Computed values

Formula  Case  Method  Remark  Result
(100)-oriented NiO with a clean surface  etch step CF3I(g) → CF3 (near the surface, with no covalent bond to it) + I (on 2 Ni) (CF3I breaking its C-I bond), 1.38 nm^2 surface supercell  r2SCAN+rVV10  a structure isn't fully relaxed; no Hubbard U  r(I-C) at the TS, bond broken 3.30 Å; lower-bound estimate of the imaginary harmonic frequency at the transition state 18 cm⁻¹
RuO4 adsorbed on the Ru(0001) surface precovered with 5.9 × 10^14 CO/cm²  cell cross-section 1.02 nm^2  r2SCAN+rVV10//rev-vdW-DF2  the same calculation in rev-vdW-DF2 missed its lab check on clean surfaces; an adsorbed state may be short-lived; it may split as it lands; a ligand has nearly left the adsorbed molecule  change in adsorption energy relative to the clean surface (positive = weaker binding) 0.65 eV